Calculated properties

Calculations on WGeO₄ [Pnna, No. 52] ((010) plane strained biaxially by +1%) with mBJ yield a CBM effective mass of 1.43 m₀.

With RPBE, we obtain for Ga₂NP [P3m1, No. 156] a density of states N(E) averaged over approximately EF ± 0.2 eV of 0.082 states/eV per atom.